| formula | space group | system | method | remark | result | measured |
|---|---|---|---|---|---|---|
| Sr2Hf2O5Te | I422 | under an applied pressure of 4 GPa | GGA-PBEsol | - | mean atomic volume 15.9 Å^3/atom | - |
| SrInVO4 | I4mm | at 5 GPa | r²SCAN | doubtful: a missing or small moment may come from starting with too little spin, or none | DOS near E_F (about ±0.2 eV) 0.360 states/eV per atom | - |
| Au2CdSiS4 | I-42m | at 4 GPa | r²SCAN | - | mean atomic volume 20.8 Å^3/atom | - |
| ScB5P6 | Amm2 | - | GGA-PBE | doubtful: it includes the strain energy of another functional's geometry | enthalpy of formation 0.19 eV atom⁻¹ | - |
| CoAl4 | C2/m | under an applied pressure of 10 GPa | GGA-PBE | - | DOS near E_F (about ±0.2 eV) 0.392 states/eV per atom | - |
| Zr4C3N | R-3m | (0001) biaxial strain, ε = -0.75% | PET-OMAD-S (machine-learned potential) | - | strain energy 1.914 meV atom⁻¹; ⟨σ_∥⟩ (tension positive) -3.312 GPa | - |
| Ru5Rh | C2/m | - | r²SCAN | - | mean atomic volume 13.6 Å^3/atom | - |
| AlBNP | P-6m2 | - | r²SCAN+D3(BJ) | - | unit-cell edge length a 3.150 angstrom; c 7.262 angstrom; density 2.202 g/cm³; average nearest-neighbour interatomic distance 1.819 angstrom | - |
| TiSi2C3 | Imm2 | - | rev-vdW-DF2 | - | DOS near E_F (about ±0.2 eV) 0.432 states/eV per atom | - |
| TlI | - | two-dimensional (2D) nanosheet, in-plane ε_xx = ε_yy = +2% | r²SCAN | without LO-TO splitting | highest phonon wavenumber at q = 0 (without LO–TO splitting) 92 cm⁻¹ | - |
| WMo | Cmmm | +1.5% uniaxial strain parallel to [001] | LAK | - | lowest q = 0 optical phonon frequency ν_opt (minus sign if imaginary) 111.6 cm⁻¹ | - |
| Ge5Sn | I-4m2 | - | GGA-PBE | - | enthalpy of formation 0.03 eV atom⁻¹ | - |
| half-Heusler NiMnSb | - | - | TPSS | - | magnetization M 1.33 μ_B/atom | saturation moment per atom = 1.3 μB (half-Heusler, approximate value) |
| Ru3PtNi3Ge4 | P3m1 | - | r²SCAN | doubtful: it includes the strain energy of another functional's geometry | enthalpy of formation -0.14 eV atom⁻¹ | - |
| InAl2As2Sb | Cm | - | MACE-MPA-0+D3(BJ) (machine-learned potential) | - | mean atomic volume 26.3 Å^3/atom | - |
| CoMnAs2 | Pmn2_1 | under an applied pressure of 12 GPa | GGA-PBE | - | unit-cell edge length a 3.326 angstrom; b-axis lattice constant 5.298 angstrom; c 5.836 angstrom; density 8.516 g/cm³; average nearest-neighbour interatomic distance 2.302 angstrom; minimum first-shell distance around Co 2.308 angstrom | - |
| YGa2N3 | P3m1 | - | MACE-MPA-0+D3(BJ) (machine-learned potential) | without LO-TO splitting | highest phonon wavenumber at q = 0 (without LO–TO splitting) 697 cm⁻¹ | - |
| CoCu2Ni | P3m1 | - | LDA | - | magnetization M 0.51 μ_B/atom | - |
| WP | P-6m2 | - | WC | - | DOS near E_F (about ±0.2 eV) 0.377 states/eV per atom; average Fermi velocity 6.888 10⁵ m/s | - |
| Mg4PI5 | P-62m | - | GGA-PBE | - | density 3.534 g/cm³; average nearest-neighbour interatomic distance 2.687 angstrom; unit-cell edge length a 8.325 angstrom; c 5.971 angstrom; ⟨d⟩ from the I site to its 3 NNs 2.937 angstrom | - |
| InAlN2 | P3m1 | (0001) biaxial strain, ε = -2% | GGA-PBE | - | strain energy 10.61 meV atom⁻¹; ⟨σ_∥⟩ (tension positive) -6.532 GPa | - |
| Y4Al4Ge3Si | Amm2 | (001) biaxial strain, ε = +2% | GGA-PBEsol | - | DOS near E_F (about ±0.4 eV) 0.316 states/eV per atom; strain energy 8.330 meV atom⁻¹; ⟨σ_∥⟩ (tension positive) 3.362 GPa | - |
| SrZrO3 | Pnma | -3% uniaxial strain along [010], other dimensions held | GGA-PBEsol | - | strain energy 11.79 meV atom⁻¹; σ (uniaxial, tension positive) -9.333 GPa | - |
| Mo2SSe3 | Pmn2_1 | (001) biaxial strain, ε = -0.8% | GFN1-xTB (tight binding) | doubtful: it relaxed to a cell whose proportions differ from the given one's by over 8% | mean atomic volume 19.3 Å^3/atom | - |